Simulation summary

Formula; Space group; System; Functional; Remark; Result
dissociation step *Al(CH3)Cl2 → *AlCl2 + *CH3 on the (111) facet of Al3Sc terminated by both Al and Sc; -; -; r2SCAN+rVV10//rev-vdW-DF2; this method puts whole depositions too far uphill; reaction energy with each species adsorbed separately 0.16 eV
aqueous Ge–Si hydrolysis (cluster: Ge(SiH3)(OH)2-SiH3, model for: SiGe, reagent: H2O, assisting species: H3PO4); -; microsolvated by 3 additional H2O, c(etchant) = 1 mol/L, direct path without an adduct; B3LYP-D4/C-PCM; "this method missed its lab check; a lower path may exist; ωB97M-V's barriers for Ge and SiGe are far above those from measured etch rates"; Gibbs free energy increase at 25 °C between the two points that define the ωB97M-V barrier 168.8 kJ mol⁻¹
a-InGaZnO (In:Ga:Zn = 1:3:6); -; "Zn atom (bonded to 3 O and 1 H; to 4 O without the defect; 1.72 Å from the defect) at an O vacancy holding two H (charge 0; as two H on metals; the missing O was bonded to 1 Ga and 3 Zn; nearest metals Zn at 2.0 Å, Zn at 2.1 Å, Ga at 2.6 Å, Zn at 2.8 Å and Zn at 3.3 Å)"; DFT-r2SCAN; "not checked against measurements; a learned potential made the glass; with the core hole its sign may differ"; "initial-state Zn 1s core-level shift (CLS) from the mean Zn binding energy in the defect-free film -0.07 eV; initial-state chemical shift of the Zn 1s XPS binding energy from the same atom's defect-free value 0.15 eV"
freestanding rutile-type TiO2 (P42/mnm) nanosheet with (100) faces and a thickness of 6 cation layers; -; 2×2 cell, with 3 × (O replaced by 2 F) on each face per 54 Å² cell; r2SCAN+rVV10; "the same calculation in HSE06 missed its lab check; the k-mesh can miss a band edge"; ionisation energy from the bulk band edge (mean of both faces) 8.46 eV
α-GaN; -; complex formed by hydrogen at an interstitial site and substitutional germanium on the gallium site (H_i–Ge_Ga), total spin moment of 1 μB in the +1 charge state and 0 μB in the 0 charge state, with a metastable structure in the +1 charge state; DD-r2SCAN + one-dimensional multiphonon theory with HSE06 coupling; "one charge is never the lowest (negative U); the pair isn't bound at some charges; such values missed their lab check badly, and real capture can be far faster"; "σ_n(T = 300 K) for direct multiphonon capture of an electron at a defect of charge +1 8.3e-15 cm²; hole trapping cross-section at room temperature, direct multiphonon mechanism, trap charge 0 before capture 1.7e-17 cm²"
rhombohedral perovskite LaAlO3; -; oxygen-vacancy-assisted migration of oxygen-site nitrogen, path: the lowest for long-range travel, charge +1; DFT-HSE06; "an unconfirmed saddle; not checked against measurements"; diffusion barrier 1.29 eV
amorphous In-Ga oxide (In:Ga = 2:1); -; O atom (bonded to 4 In at 2.08 to 2.46 Å), defect-free, quenched sample 2; r2SCAN with semicore states; "such values missed their lab check; a learned potential made the glass"; ¹⁷O quadrupole coupling constant (C_Q) 3.23 MHz
Hf2Si; I4/mcm, #140; -; PBEsol + defect scattering theory; "not checked against measurements; this defect holds the excess only below a site fraction of about 1e-06 at 400 °C"; off-stoichiometry residual resistivity coefficient per at.% Hf excess, for Hf-rich material with V_Si vacancies at low defect concentration 28.7 uOhm cm